aqueous [Bi(H3SiO4)(H2O)7]²⁺ ion, dodecahedral, singlet, ligand bound by 1 O, protonated at O ×3; ligand, in any protonation state: silicate by B3LYP-D4/C-PCM with no outer waters -> bond length from Bi to the ligand's O 2.204 Å, shortest bond length from Bi to water 2.529 Å, longest bond length from Bi to water 2.710 Å
amorphous InGaZnO4 (cooled at 270 K/ps), O atom (bonded to 1 In, 1 Ga and 1 Zn; 3.89 Å from the defect) at interstitial H (charge -1; as H on metal; nearest metals Zn at 1.7 Å, In at 1.8 Å, Zn at 2.9 Å, Ga at 3.2 Å and In at 3.4 Å) by HSE06 on r²SCAN geometries (remark: such values missed their lab check; a learned potential made the glass; usually not the lowest form at this charge; includes a lasting rearrangement of the glass; the sign means little, as η is near 1) -> quadrupole coupling C_Q of ¹⁷O 5.18 MHz
β-Si3N4, C dopant on a Si site next to a C dopant on a N site, defect charge -3, C1 point symmetry by RPBE at r²SCAN's lattice (remark: further local modes may be missing) -> bond length C-C (at the defect) 1.377 Å
vacancy-compensated B-doped Pca2₁ ZrO2, B on 6.25% of cation sites and vacancies on 1.56% of O sites, fully relaxed, single Zr30B2O63 SQS by HSE06 (remark: not checked against measurements) -> Hill bulk modulus 193 GPa, Hill shear modulus 93 GPa
amorphous In-Ga-O with In:Ga = 3:1, O atom (bonded to 2 In and 1 Ga; 2.52 Å from the defect) at interstitial H (charge -1; as H on metal; nearest metals In at 1.9 Å, In at 2.0 Å, Ga at 2.8 Å, Ga at 3.2 Å and In at 3.4 Å) by r²SCAN (remark: not checked against measurements; a learned potential made the glass; usually not the lowest form at this charge; without the cell's charged background, about 0.2 eV higher per unit of positive charge; with the core hole its sign may differ) -> initial-state O 1s binding-energy shift (relative to its element's mean in the defect-free film) -0.04 eV, initial-state O 1s binding-energy shift (relative to the same atom without the defect) -0.23 eV
the gas-phase silylation Al(CH3)2Cl + SiHCl3 → Al(SiCl3)(CH3)Cl + CH4 by transition-state theory with Eckart tunneling on CCSD(T)//ωB97X-D3(BJ) (remark: not checked against measurements) -> log10 of the rate constant in cm³ molecule⁻¹ s⁻¹ (100 °C, high-pressure limit) -34.9, log10 of the rate constant in cm³ molecule⁻¹ s⁻¹ (200 °C, high-pressure limit) -30.7, log10 of the rate constant in cm³ molecule⁻¹ s⁻¹ (300 °C, high-pressure limit) -27.9, log10 of the rate constant in cm³ molecule⁻¹ s⁻¹ (400 °C, high-pressure limit) -26.0
amorphous indium gallium zinc oxide with an atomic ratio of In:Ga:Zn = 10:1:1, O atom (of a hydroxyl; neighbours In at 2.18 Å (which has 5 O), In at 2.19 Å (5 O); H at 0.982 Å; 0.98 Å from the defect) at interstitial H (charge +1; as a hydroxyl; nearest metals In at 2.6 Å, In at 2.6 Å, In at 3.0 Å, In at 3.1 Å and In at 3.2 Å), broadening of 1 eV, energy axis shifted so the ZnO peak matches experiment by LAK with a full core hole on r²SCAN geometries (remark: such values missed their lab check; a learned potential made the glass; includes a lasting rearrangement of the glass) -> onset of the O K-edge absorption (where the cross-section reaches 0.25 Mb) 532.92 eV, centroid of the O K-edge absorption (over 528 to 548 eV) 539.13 eV, peak energy of the O K-edge absorption (1st of 2 peaks) 536.8 eV, peak energy of the O K-edge absorption (2nd of 2 peaks) 539.2 eV
the reaction SiHCH2CHCH2* → CH2CHCH2* + SiH* on Ni/Si-terminated NiSi(111) by harmonic transition-state theory on rev-vdW-DF2 (remark: this method missed its lab check on barriers; the surface itself rearranges) -> log10 of the forward rate constant in s⁻¹ (200 °C) 4.5, log10 of the forward rate constant in s⁻¹ (300 °C) 6.2, log10 of the forward rate constant in s⁻¹ (400 °C) 7.4
gas-phase dissociative ionization e⁻ + HfEtCl3 → HfCl3⁺ + C2H5 + 2 e⁻ by CCSD(T)//ωB97X-D3(BJ) (remark: not checked against measurements) -> thermochemical threshold energy at 0 K 10.96 eV
conversion of adsorbed ethylcyclopentadiene to surface-bound ethylcyclopentadienyl and atomic hydrogen on Co(0001), EtCpH: 1-ethylcyclopentadiene by optB88-vdW//rev-vdW-DF2 (remark: the same calculation in rev-vdW-DF2 missed its lab check) -> activation barrier from the adsorbed reactant 0.35 eV, energy of the transition state relative to the gas-phase reactant -1.31 eV
gas-phase negative ion formation via e⁻ + FeH(CO)2 → Fe(CO)2 + H⁻ by ωB97M-V//ωB97X-D3(BJ) (remark: not checked against measurements; the double hybrid and the other functionals disagree; a ground state's spin is unsure) -> thermochemical threshold energy at 0 K 1.72 eV
α-cristobalite SiO2(101) at a surface fluorine density of 4.9 nm⁻², ligand transfer F* + HCl → Cl* + HF, which hands Cl to a top Si atom (originally bonded to 3 O and 1 F), A = 1.63 nm² per surface cell by RPBE//r²SCAN+rVV10 (remark: not checked against measurements) -> adsorption energy before reaction (negative if bound) 0.07 eV, reaction energy (from the separated reactants to the separated products) 0.52 eV, reaction energy (from the separated reactants to the adsorbed products, before desorption) 0.56 eV, desorption energy of the gaseous product -0.04 eV
gaseous [BCl2(SMe)]2 by PBE0-D3(BJ) -> dipole moment 1.82 D, HOMO energy -8.15 eV, calculated HOMO-LUMO gap 7.22 eV, zero-point energy 245.9 kJ/mol, standard entropy at 298 K 485 J/(mol K), harmonic wavenumber of the strongest infrared band 718 cm-1
gas-phase reaction TiCl3(OH) → TiCl2(OH) + Cl by a collision-limit estimate on ωB97M-V//PBE0-D3(BJ) (remark: not checked against measurements) -> log10 of an upper bound on the high-pressure rate constant in s⁻¹ (200 °C) -22.9, log10 of an upper bound on the high-pressure rate constant in s⁻¹ (300 °C) -16.0, log10 of an upper bound on the high-pressure rate constant in s⁻¹ (400 °C) -11.1
interstitial-type H defect near the boundary of non-crystalline Al2O3 on non-crystalline In3GaZn2O8, within amorphous Al2O3, 3.2 Å off interface 1, attached to 1 O in charge state q = +1, to 3 Al in charge state q = -1 by HSE06 (remark: one site in one model; one charge is only metastable; this method missed its lab check) -> transition level above valence band of amorphous In3GaZn2O8 (+1/0) 5.39 eV, transition level below conduction band of amorphous In3GaZn2O8 (+1/0) -3.13 eV, transition level above valence band of amorphous Al2O3 (+1/0) 5.38 eV, transition level below conduction band of amorphous Al2O3 (+1/0) 0.06 eV, transition level above valence band of amorphous In3GaZn2O8 (+1/-1) 3.81 eV, transition level below conduction band of amorphous In3GaZn2O8 (+1/-1) -1.54 eV
(010)-oriented monoclinic HfO2 between two (001)-oriented TiN electrodes with O added at an areal density of 3.7 nm⁻², O atom (bonded to 3 Hf at 2.00 to 2.13 Å; 2.8 Å from the defect's centre; 4.2 Å into the monoclinic HfO2(010) from the electrode's outer plane) at F on O's site (2.0 Å into the monoclinic HfO2(010) from the electrode's outer plane) in a stack by r²SCAN ΔSCF (remark: atoms' shifts narrowly missed their lab check; one small model of the interface; the shift's zero is unsure by a few tenths of an eV) -> core-level O 1s binding-energy shift (relative to the mean line 3 to 5.5 Å from the metal in the monoclinic HfO2(010) without the defect) -0.05 eV
pristine (101) facet of anatase TiO2, etch step CCl4(g) → CCl3 (near the surface, with no covalent bond to it) + Cl (on 1 Ti), where the CCl3 is held as a cation (CCl4 breaking its C-Cl bond), A = 1.16 nm² per surface cell by transition-state theory on r²SCAN+rVV10 (remark: not checked against measurements; the saddle may be that of another motion) -> log10 of the rate of crossing the barrier in s⁻¹ (from the gas at 1 Torr, per free site, 25 °C) -9.6, log10 of the rate of crossing the barrier in s⁻¹ (from the gas at 1 Torr, per free site, 250 °C) -4.5, log10 of the rate of crossing the barrier in s⁻¹ (from the gas at 1 Torr, per free site, 600 °C) -1.6, log10 of the rate constant of crossing the barrier in s⁻¹ (from the adsorbed state, 25 °C) -7.8, log10 of the rate constant of crossing the barrier in s⁻¹ (from the adsorbed state, 250 °C) 1.2, log10 of the rate constant of crossing the barrier in s⁻¹ (from the adsorbed state, 600 °C) 6.0
dissociation of adsorbed SiH2Cl2 into SiHCl2* and H* on Si-terminated Mo5Si3(110) by rev-vdW-DF2 (remark: this method missed its lab check; the barrier may be too low, as DFT didn't follow the whole path; it probably has a faster way to split) -> activation barrier from the adsorbed reactant 0.00 eV, energy of the transition state relative to the gas-phase reactant -1.37 eV
the Mo adatom on bcc Mo(321), in a larger cell of 144 sites, ideal cut by RPBE (remark: not checked against measurements) -> formation energy (against the bulk) 0.45 eV
HfCp2Me2 adsorbed on hydroxylated monoclinic ZrO2(-111), with 4.5 bridging OH per nm², 0.75 intact molecules per nm² by r²SCAN+rVV10 (remark: a bond of the surface opens) -> shortest bond from adsorbate C to surface Zr 2.84 Å, largest change in Hf-C bond length on adsorption -0.047 Å
Si dangling bond back-bonded to two Si and one O near the HfO2/Si(001) interface, 0.4 Å into the Si from interface 1, the upper (001) face of Si against HfO2, total charge 0, reaction: Si• + H2 → Si-H + H by r²SCAN+rVV10 (remark: one path at one site in one model; the released atom ends up bonded, not free; the same calculation in HSE06 missed its lab check) -> forward barrier 0.70 eV
O atom loss from gaseous NiOI to form NiI by B2GP-PLYP-D3(BJ)//ωB97X-D3(BJ) (remark: not checked against measurements; the double hybrid and the other functionals disagree) -> bond dissociation energy at 0 K 2.33 eV
atomic F adsorbed on bare CoSi2(111), ending in a Si-Co-Si trilayer, adsorbate loading of 0.91 per nm² by r²SCAN+rVV10 (remark: not checked against measurements) -> adsorption energy (negative if bound) -4.95 eV, adsorption energy (against half a free F2 molecule) -4.08 eV
dissociation of adsorbed MoO2Br into MoOBr* and O* on Si-terminated Mo3Si(110) by optB88-vdW//rev-vdW-DF2 (remark: the same calculation in rev-vdW-DF2 missed its lab check) -> activation barrier from the adsorbed reactant 0.76 eV